First-principles data

LaMg3Ir2 [C2/m] by r²SCAN => average Bader volume of La 22.7 Å3, average Bader volume of Mg 7.0 Å3, average Bader volume of Ir 40.4 Å3
cubic Mn$_{6}$Bi$_{4}$O$_{19}$ [#197] by r2SCAN+U => average Bader volume of Bi 16.5 Å3, average Bader volume of Mn 6.4 Å3, average Bader volume of O 11.6 Å3
Ni3CuZn4 [I4/mmm] by r²SCAN => average Bader volume of Ni 12.2 Å3, average Bader volume of Cu 12.1 Å3, average Bader volume of Zn 11.4 Å3
MgAgZn3 [P21/m] by r²SCAN => average Bader volume of Mg 6.8 Å3, average Bader volume of Ag 22.2 Å3, average Bader volume of Zn 17.5 Å3
TeSe2 [R-3m] by r2SCAN+rVV10 => average Bader volume of Te 22.1 Å3, average Bader volume of Se 31.0 Å3
orthorhombic Co$_{2}$MgLa$_{2}$ [#71] by r²SCAN => average Bader volume of La 25.4 Å3, average Bader volume of Mg 11.3 Å3, average Bader volume of Co 26.3 Å3
Ba2MgPt4Ga3 [P-4m2] by r²SCAN => average Bader volume of Ba 24.3 Å3, average Bader volume of Mg 6.6 Å3, average Bader volume of Pt 27.8 Å3, average Bader volume of Ga 15.6 Å3
trigonal NbTaCuS$_{4}$ [#156] by r2SCAN+rVV10 => average Bader volume of Cu 12.7 Å3, average Bader volume of Ta 12.9 Å3, average Bader volume of Nb 13.1 Å3, average Bader volume of S 21.2 Å3